According to r²SCAN molecular dynamics, the recoil ejection of Hf from the surface of bare HfN(100) (kick along the outward normal to the Hf atom, which has 5 Hf-N bonds to the surface and lies 0.14 Å below the highest atom, 0.82 nm² cell at 0 K) (remark: not checked against measurements) has an outward E_kin of Hf after escape (estimate for 10.5 eV recoil) of 0.47 eV and an outward E_kin of Hf after escape (estimate for 13.56 eV recoil) of 3.61 eV.